r2SCAN-D4//ωB97X-D3(BJ) run on gas-phase dissociative electron attachment e⁻ + HfH(vinyl)3 → HfH(vinyl)2 + C2H3⁻ (remark: not checked against measurements) finished: thermochemical threshold Eth(0 K) = 3.09 eV
rev-vdW-DF2//r2SCAN+rVV10 run on Al(111) with 0.9 I/nm² on the terrace, etch step *AlI + *I → AlI2(g) (the Al is an adatom, and takes I from the terrace), 1.10 nm² cell (remark: not checked against measurements; the saddle may be that of another motion) finished: activation energy Ea = 0.01 eV, reverse reaction barrier with the products still adsorbed = 0.28 eV